DFT results

r2SCAN predicts that Ni5SbZn2 (space group I4/mmm) has an electron occupation of the 3d subshell per nickel atom of 9.0, a DOS-weighted average of E − EF over occupied Ni 3d states of -1.81 eV, an electron occupation of the 3d subshell per zinc atom of 10, a DOS-weighted average of E − EF over occupied Zn 3d states of -7.46 eV, an electron occupation of the 5s subshell per antimony atom of 1.6 and a DOS-weighted average of E − EF over occupied Sb 5s states of -10.96 eV.

r²SCAN+U gives Fe2(PO4)3 (space group R-3c) an electron occupation of the 3d subshell per iron atom of 5.6, a DOS-weighted average of E − EF over occupied Fe 3d states of -5.55 eV, an electron occupation of the 3p subshell per phosphorus atom of 1.0, a DOS-weighted average of E − EF over occupied P 3p states of -4.88 eV, an electron occupation of the 2p subshell per oxygen atom of 5.0 and a DOS-weighted average of E − EF over occupied O 2p states of -2.91 eV.

r2SCAN gives FePa2Th (space group Cmcm) an electron occupation of the 6d subshell per thorium atom of 2.7, a DOS-weighted average of E − EF over occupied Th 6d states of -1.92 eV, an electron occupation of the 5f subshell per thorium atom of 0.5, a DOS-weighted average of E − EF over occupied Th 5f states of -1.14 eV, an electron occupation of the 6d subshell per protactinium atom of 3.1 and a DOS-weighted average of E − EF over occupied Pa 6d states of -2.12 eV.

r²SCAN+rVV10 gives Se3SrY2 (space group Immm) an electron occupation of the 4d subshell per yttrium atom of 2.2, an electron occupation of the 4p subshell per selenium atom of 4.8 and a DOS-weighted average of E − EF over occupied Se 4p states of -4.92 eV.

r2SCAN gives Co4MnSe8 (space group F-43m) an electron occupation of the 3d subshell per cobalt atom of 7.7, a DOS-weighted average of E − EF over occupied Co 3d states of -1.61 eV, an electron occupation of the 3d subshell per manganese atom of 5.4, a DOS-weighted average of E − EF over occupied Mn 3d states of -3.09 eV, an electron occupation of the 4p subshell per selenium atom of 4.4 and a DOS-weighted average of E − EF over occupied Se 4p states of -3.43 eV.

r2SCAN gives Fe3MnPt12 (space group P4/mmm) an electron occupation of the 3d subshell per manganese atom of 5.5, a DOS-weighted average of E − EF over occupied Mn 3d states of -2.93 eV, an electron occupation of the 3d subshell per iron atom of 6.3, a DOS-weighted average of E − EF over occupied Fe 3d states of -4.20 eV, an electron occupation of the 5d subshell per platinum atom of 9.0 and a DOS-weighted average of E − EF over occupied Pt 5d states of -3.61 eV.

r2SCAN gives Y4NiGa12 (space group Im-3m) an electron occupation of the 4p subshell per gallium atom of 2.0 and a DOS-weighted average of E − EF over occupied Ga 4p states of -3.44 eV.

r2SCAN predicts that Al5CaPt3 (space group Cmcm) has an electron occupation of the 5d subshell per platinum atom of 9.1, a DOS-weighted average of E − EF over occupied Pt 5d states of -4.16 eV, an electron occupation of the 3p subshell per aluminum atom of 2.3 and a DOS-weighted average of E − EF over occupied Al 3p states of -3.95 eV.

r²SCAN+rVV10 predicts that CrK3Sc3Te8 (space group R-3m) has an electron occupation of the 3p subshell per potassium atom of 6.0, a DOS-weighted average of E − EF over occupied K 3p states of -14.10 eV, an electron occupation of the 3d subshell per scandium atom of 1.7, an electron occupation of the 3d subshell per chromium atom of 4.8, a DOS-weighted average of E − EF over occupied Cr 3d states of -1.71 eV and an electron occupation of the 5s subshell per tellurium atom of 1.8.

r2SCAN predicts that C15 DyMn2 has an electron occupation of the 5d subshell per dysprosium atom of 2.5, a DOS-weighted average of E − EF over occupied Dy 5d states of -1.70 eV, an electron occupation of the 3d subshell per manganese atom of 5.5 and a DOS-weighted average of E − EF over occupied Mn 3d states of -3.31 eV.

r²SCAN+rVV10 gives Sc6SnTe5 (space group C2/m) an electron occupation of the 5s subshell per tellurium atom of 1.7, a DOS-weighted average of E − EF over occupied Te 5s states of -12.83 eV, an electron occupation of the 5p subshell per tellurium atom of 4.7 and a DOS-weighted average of E − EF over occupied Te 5p states of -4.50 eV.

r2SCAN gives Cr2CoNi6 (space group Fmmm) an electron occupation of the 3d subshell per chromium atom of 5.1, a DOS-weighted average of E − EF over occupied Cr 3d states of -2.25 eV, an electron occupation of the 3d subshell per cobalt atom of 7.7, a DOS-weighted average of E − EF over occupied Co 3d states of -2.69 eV, an electron occupation of the 3d subshell per nickel atom of 8.8 and a DOS-weighted average of E − EF over occupied Ni 3d states of -2.16 eV.

r²SCAN+rVV10 predicts that Bi6Ni2Pt (space group P-31m) has an electron occupation of the 6p subshell per bismuth atom of 3.2 and a DOS-weighted average of E − EF over occupied Bi 6p states of -2.97 eV.

r²SCAN+rVV10 gives BiIn2S4 (space group P4/nnc) an electron occupation of the 3p subshell per sulfur atom of 4.6 and an occupied S 3p band centre relative to the VBM of -2.27 eV.

r2SCAN predicts that Lu3Ni7B2 (space group P63/mmc) has an electron occupation of the 5d subshell per lutetium atom of 2.3, a DOS-weighted average of E − EF over occupied Lu 5d states of -2.94 eV, an electron occupation of the 4f subshell per lutetium atom of 14, a DOS-weighted average of E − EF over occupied Lu 4f states of -4.78 eV, an electron occupation of the 3d subshell per nickel atom of 8.8 and a DOS-weighted average of E − EF over occupied Ni 3d states of -2.44 eV.

r2SCAN predicts that OPb2Ti6 (space group P-3m1) has an electron occupation of the 3d subshell per titanium atom of 2.9, a DOS-weighted average of E − EF over occupied Ti 3d states of -1.35 eV, an electron occupation of the 6s subshell per lead atom of 1.5, a DOS-weighted average of E − EF over occupied Pb 6s states of -9.77 eV, an electron occupation of the 6p subshell per lead atom of 3.3 and a DOS-weighted average of E − EF over occupied Pb 6p states of -3.14 eV.